First-principles data

compound	space group	theory	result
Al₃Sc₂Au₂Zn	P4̄m2	r2SCAN	crystal density 7.605 g/cm^3; average nearest-neighbor distance 2.833 Å; lattice constant a 4.242 Å; c 7.648 Å; mean Al-site bond distance (CN = 14) 3.041 Å
NbZrS2Te2	Cm	r2SCAN+D3(BJ)	crystal density 5.576 g/cm^3; average nearest-neighbor distance 2.604 Å; lattice constant a 14.02 Å; lattice parameter b 3.649 Å; c 6.338 Å; β angle of the conventional unit cell 112.4 °